Computed values

| compound | space group | case | functional | result |
|---|---|---|---|---|
| PtPd3P | #12 | (001) biaxial strain, ε∥ = +2%, ε⊥ = 0 | HSE06 | D(E) averaged from about 0.2 eV below to about 0.2 eV above EF 0.286 states/eV per atom |
| BaSrAl4Ge4 | #65 | strained +1.5% in shear between [100] and [001] | PBEsol | D(E) averaged from about 0.2 eV below to about 0.2 eV above EF 0.212 states/eV per atom; τ 0.231 GPa |
| Pd2Si | P-62m | - | MS-B86bl | D(E) averaged from about 0.2 eV below to about 0.2 eV above EF 0.193 states/eV per atom |
| YSc2As3 | #139 | - | WC | D(E) averaged from about 0.2 eV below to about 0.2 eV above EF 0.130 states/eV per atom |
| Hf3RhNi2Al3 | #189 | - | rev-vdW-DF2 | D(E) averaged from about 0.2 eV below to about 0.2 eV above EF 0.570 states/eV per atom |
| Nb5Ir | Cmmm | at 4 GPa | MS-B86bl | D(E) averaged from about 0.2 eV below to about 0.2 eV above EF 0.567 states/eV per atom |
| NbMo5 | #65 | - | r2SCAN | D(E) averaged from about 0.2 eV below to about 0.2 eV above EF 0.500 states/eV per atom; G_Hill 113.0 GPa; Young's modulus (Voigt–Reuss–Hill average) 295.5 GPa; Poisson's ratio from the Hill-averaged bulk and shear moduli 0.307; polycrystalline longitudinal elastic wave velocity vl 6.399 km s⁻¹; transverse elastic wave velocity in the polycrystal 3.376 km s⁻¹ |
| VRuPdSi3 | #25 | using the VRuCoSi3 cell parameters | HSE03 | D(E) averaged from about 0.2 eV below to about 0.2 eV above EF 0.327 states/eV per atom |